DFT results

| crystal | theory | remark | reaction energy (electronic) [eV] | reaction free energy ΔG(T = 200 °C, p_i = 1 bar for each gas) [eV] | reaction free energy ΔG(T = 300 °C, p_i = 1 bar for each gas) [eV] | reaction free energy ΔG(T = 400 °C, p_i = 1 bar for each gas) [eV] |
|---|---|---|---|---|---|---|
| reaction Mo(C6H6)2(g) + 4 SiH2I2(g) → MoSi2(s) + 2 C6H6(g) + 2 SiI4(g) + 4 H2(g) | rev-vdW-DF2 | this method missed its lab check, putting depositions too far uphill | -3.27 | -4.70 | -4.98 | -5.26 |